DFT results

| compound | case | functional | remark | ¹¹⁵In isotropic hyperfine coupling constant [MHz] | smallest-magnitude eigenvalue of the In-115 hyperfine matrix [MHz] | ¹¹⁵In hyperfine coupling tensor principal component (intermediate in magnitude) [MHz] | principal hyperfine parameter Aii of ¹¹⁵In (largest in magnitude) [MHz] |
|---|---|---|---|---|---|---|---|
| amorphous InGaZnO₄ with a low mass density of 4.75 g cm⁻³ | In atom (neighbours O at 2.04, 2.13, 2.18, 2.29 and 2.34 Å; H at 1.97 Å; nearest metal Ga at 3.04 Å; 1.97 Å from the defect) at an O vacancy holding one H (charge 0; as H on metal; the missing O was bonded to 2 In and 1 Zn; nearest metals Zn at 1.7 Å, In at 2.3 Å, In at 2.4 Å, Ga at 3.2 Å and Ga at 3.7 Å) | HSE06 on r2SCAN geometries | not checked against measurements; a learned potential made the glass; this method's Ga and In couplings were 30 to 70% too small in two measured radicals; the isotropic part lacks core polarization; this form is never the stable one in HSE06 | 292 | 276 | 278 | 321 |